{"formula": "hexagonal Na3Sb(0001) with a hexagonal WS2(0001) overlayer", "xc": "r2SCAN+rVV10", "work of separation [J/m²]": 0.370, "shortest distance across [Å]": 3.00, "interface dipole [eV]": 1.29}
{"formula": "cubic Si(110) with a rhombohedral PrAlO3(11-20) overlayer, coincidence cell 2", "xc": "r2SCAN+rVV10", "work of separation [J/m²]": 2.24, "shortest distance across [Å]": 1.74, "interface dipole [eV]": -2.40}
{"formula": "film of δ-NbN(100) on monoclinic AlNbO4(110)", "xc": "r2SCAN+rVV10 with HSE06 band edges", "remark": "this method failed a lab check: a barrier's change between two metals on one substrate", "electron barrier [eV]": 1.06, "hole barrier [eV]": 4.06}
{"formula": "cubic Si(110) with a tetragonal Ba2ZrO4(001) overlayer, coincidence cell 2", "xc": "r2SCAN+rVV10", "work of separation [J/m²]": 0.992, "shortest distance across [Å]": 1.64, "interface dipole [eV]": -3.64}
{"formula": "I4/mmm K2MgH4(001) on Cmm2 V2MoO8(100)", "xc": "r2SCAN+rVV10", "work of separation [J/m²]": 1.27, "shortest distance across [Å]": 1.86, "interface dipole [eV]": -3.46}
{"formula": "monoclinic InGa3N4(010) [wurtzite (11-20)] with a tetragonal AlInAs2(100) [zincblende (110)] overlayer", "xc": "r2SCAN+rVV10", "work of separation [J/m²]": 1.56, "shortest distance across [Å]": 1.82, "interface dipole [eV]": 0.309}
{"formula": "BaTi2Nb2O6", "sg": "P4/mmm", "xc": "r2SCAN meta-GGA", "magnetic moment [μB/atom]": 0.00}
{"formula": "CaI2 on ZrNBr", "xc": "HSE06 with r2SCAN's spin-orbit shift", "calculated lower sheet's gap [eV]": 2.58, "calculated upper sheet's gap [eV]": 4.65}